DFT results

Mg5PdSi (100) surface [P4/mmm, No. 123]; r²SCAN; E_vac − EF: 3.44 eV
CoAl2 (111) surface [Fm-3m, No. 225], without spin polarization; GGA-PBEsol; E_vac − EF: 4.29 eV
HfNb3C4 (10-10) surface [P-3m1, No. 164]; r²SCAN; E_vac − EF: 3.45 eV
Mg2Au (001) surface [P4/nmm, No. 129]; r²SCAN; E_vac − EF: 3.63 eV
Fe3Co3Rh2 (111) surface [P4/mmm, No. 123]; r²SCAN; E_vac − EF: 4.65 eV
Na7SrMgPd [P4mm], (110) surface; r²SCAN; E_vac − EF: 2.68 eV
cubic perovskite BaRuO3 [Pm-3m], (310) surface; r²SCAN; E_vac − EF: 3.64 eV
Mg3GaO [Pm-3m], (110) surface; GGA-PBEsol; E_vac − EF: 3.12 eV
Zn2GaAl [R-3m], (0001) surface; r2SCAN+rVV10; E_vac − EF: 4.19 eV
Ni5PdS4 (100) surface [C2, No. 5], without spin polarization; r²SCAN; E_vac − EF: 4.72 eV
Ru5Si3 [Pbam], (041) surface; r²SCAN; E_vac − EF: 4.83 eV
ZnSc6N4 (114) surface [I4/mmm, No. 139]; r²SCAN; E_vac − EF: 2.76 eV
PaSn4 (110) surface [I4/m, No. 87]; r²SCAN; E_vac − EF: 4.41 eV
SrCaOs6Pt2Sb24 [R-3], (10-11) surface; r²SCAN; E_vac − EF: 4.37 eV
LuYCo4 (001) surface [Immm, No. 71]; r²SCAN; E_vac − EF: 3.03 eV
Mo2P (10-1) surface [P2_1/m, No. 11]; r²SCAN; E_vac − EF: 4.43 eV
TaAu2 (110) surface [I4/mmm, No. 139]; r2SCAN+rVV10; E_vac − EF: 4.96 eV
PdCu3Zn4 (112) surface [I4/mmm, No. 139]; r²SCAN; E_vac − EF: 4.53 eV
BiIn3Te4 (100) surface [I4/mmm, No. 139]; r2SCAN+rVV10; E_vac − EF: 4.44 eV
Ru2InGa4Al (111) surface [Pnnm, No. 58]; r²SCAN; E_vac − EF: 4.26 eV
Hf2IrAl3 [P63/mmc], (21-30) surface; r²SCAN; E_vac − EF: 3.98 eV
Zr3B3N [P-3m1], (0001) surface; r²SCAN; E_vac − EF: 4.32 eV
B19 WIr (001) surface; r²SCAN; E_vac − EF: 5.11 eV
NiMoN2 [P63/mmc], (10-12) surface; r²SCAN; E_vac − EF: 5.10 eV
Mo3Tc4RuAl2 (111) surface [P4/mmm, No. 123]; GGA-PBEsol; E_vac − EF: 4.63 eV
WNiB2 [C2/m], (100) surface, no spin; r²SCAN; E_vac − EF: 5.01 eV
Y2MgAu6 [I4/mmm], (114) surface; r²SCAN; E_vac − EF: 3.62 eV
Pt5HgZn4 [P4/m], (111) surface; r²SCAN; E_vac − EF: 4.75 eV
MoTc4Si3 [C2/m], (101) surface; r²SCAN; E_vac − EF: 4.82 eV
BaSc3Te6 [C2/m], (021) surface; r²SCAN; E_vac − EF: 5.20 eV
ThCu5Sn (100) surface [Pnma, No. 62]; r2SCAN+rVV10; E_vac − EF: 3.44 eV
Mg5Tl2Ga (001) surface [I4/mcm, No. 140]; r²SCAN; E_vac − EF: 3.77 eV